- Mo3 Se4 Te4 W1 (No. 187): rev-vdW-DF2 single-crystal elastic constant C33 49.50 GPa, single-crystal elastic constant C44 18.68 GPa, νH 0.204